Crystal	Symmetry	Theory	Modulus of elasticity in shear [GPa]	Modulus of elasticity in tension [GPa]	Poisson ratio (ν)	Volumetric mass density [g/cc]	Inverse volume compressibility [GPa]	Universal elastic anisotropy index
TiMo$_5$Ga$_2$	P-4m2	r²SCAN	110	283	0.29	9.14	222	0.22
Tl$_2$CaBr$_4$	Pbam	r2SCAN+rVV10	8.4	22.3	0.32	5.37	20.2	0.51
Mg$_2$Ir$_4$AlSi$_3$	P-4m2	r²SCAN	54.6	148	0.36	9.69	175	0.80
PrRu2Ge2	I4/mmm, tetragonal	r²SCAN	70.4	179	0.27	8.77	130	0.14
Ca$_5$Bi$_3$	P6$_3$/mcm	r2SCAN+rVV10	26.5	64.2	0.21	5.36	35.4	0.40
Fe$_2$Ni$_8$Rh	C2/m	r²SCAN	97.5	254	0.30	9.28	215	1.1
Ac$_4$N$_2$Te$_2$S	C2/m	r2SCAN+rVV10	28.5	72.5	0.27	7.74	52.4	0.28
GdTa$_3$O$_9$	P2$_1$/m	r²SCAN	92.8	230	0.24	8.58	147	0.74